Q: What does SevenNet-0 (machine-learned potential) give for GaPOS3 in P1 (+1.2% uniaxial strain along [001])?
A: The cell volume per atom is 22 Å3/atom.